Simulation summary

formula	space group	method	mean atomic volume [Å³ per atom]
NiFe2Mn	I4/mmm, tetragonal	MACE-MPA-0 (machine-learned potential)	11